DFT results

Compound	Symmetry	Case	Method	Remark	Formation energy [eV]
ScInGa2O6	R3, no. 146	neutral Ga-on-In antisite, relative to the pure elements, supercell of 40 atoms	SevenNet-l3i5 (machine-learned potential)	-	-0.45
cristobalite-type boron arsenate	-	neutral O monovacancy, relative to the pure elements, supercell of 30 atoms	PBEsol	-	2.30
L11 PtCu	R-3m, no. 166	neutral Cu monovacancy, 32-atom host supercell, Cu-rich regime	PBE	-	1.10
CoAl	C2/m	neutral Al vacancy, 36-atom cell, Al-rich	PBEsol	-	2.96
TaNbRu6	P4/mmm	neutral Ta vacancy, 32-atom cell, from the pure elements	LDA	-	4.84
ZrSn3S8	R-3m, no. 166	neutral Sn monovacancy, relative to the pure elements, supercell of 24 atoms	LDA	doubtful: it includes the strain energy of another functional's geometry	2.29
InGa4AlAs6	P3m1, no. 156	neutral As monovacancy (site 1 of 6), relative to the pure elements, supercell of 36 atoms	PET-OMat-S (machine-learned potential)	-	2.97
GeSiO4	C2221	neutral Ge-on-Si antisite, 24-atom cell, from the pure elements	LDA	doubtful: it includes the strain energy of another functional's geometry	3.78